Calculated properties

Formula, System, Functional, Remark, Result
a-InGaZnO₄ at a low density of 4.75 g/cm³, "Ga atom (bonded to 4 O; 3.69 Å from the defect) at an O vacancy holding two H (charge 0; as two H on metals; the missing O was bonded to 2 In and 1 Zn; nearest metals In at 2.1 Å, In at 2.5 Å, Zn at 2.5 Å, Zn at 2.6 Å and Zn at 3.7 Å)", r2SCAN meta-GGA, not checked against measurements; a learned potential made the glass; with the core hole its sign may differ, "Ga 1s binding energy shift in the initial-state approximation, relative to the Ga mean in the pristine film 0.16 eV; defect-induced initial-state shift in the Ga 1s binding energy of the same atom -0.27 eV"
amorphous Ga2O3, "Ga atom (bonded to 4 O at 1.82 to 1.87 Å) (the 2nd highest in coupling of 3 such), defect-free, quenched sample 2", LAK on r2SCAN geometries, such values missed their lab check; a learned potential made the glass, ⁷¹Ga QCC (C_Q) -13.3 MHz